r2SCAN + SOC run on BaCa2ZnO4 (Cmcm) finished: r2SCAN band gap with spin-orbit coupling = 3.72 eV
r²SCAN run on Ir1 La6 Zn5 (Cmmm, No. 65) finished: ε_2^inter(3 eV) = 9.2, ε_2^inter(5 eV) = 7.5
r2SCAN+rVV10 run on K2Ce2InS6 (C2/m) finished: number of electrons in occupied 3p states per K atom = 6.0, occupied K 3p band centre relative to E_F = -13.79 eV, number of electrons in occupied 5d states per Ce atom = 1.9, number of electrons in occupied 4f states per Ce atom = 1.1, occupied Ce 4f band centre relative to E_F = -0.91 eV, number of electrons in occupied 5s states per In atom = 0.9
r²SCAN run on Hf2 Ir1 Mo1 (Fm-3m, No. 225) finished: CIELAB lightness L* = 76, CIELAB a* = 3, colour coordinate b* = 2, C* value in CIELAB color space = 4
r2SCAN+rVV10 run on RbMgAcBr6 (P-31c) finished: DOS-weighted average of E − E_VBM over occupied Br 4p states = -0.90 eV
r²SCAN run on Lu5 Pt3 (P6₃/mcm, No. 193) finished: shortest Lu–Pt distance = 2.86 Å
r²SCAN run on Al1 Ga1 Pt4 Sc2 (Amm2, No. 38) finished: number of electrons in occupied 3d states per Sc atom = 1.8, occupied Sc 3d band centre relative to E_F = -2.59 eV, number of electrons in occupied 5d states per Pt atom = 9.0, occupied Pt 5d band centre relative to E_F = -3.51 eV, number of electrons in occupied 4s states per Ga atom = 1.2, occupied Ga 4s band centre relative to E_F = -7.05 eV
r2SCAN+rVV10 run on CdCl6 (P-1) finished: density of states effective mass for electrons = 4.9 mₑ, conduction-band effective DOS at 300 K = 2.7e+20 cm^-3, energy separation to the next conduction band = 0.02 eV, effective mass of holes = 4.7 mₑ, density of states effective mass of holes = 9.9 mₑ, effective density of states in the valence band at 300 K = 7.8e+20 cm^-3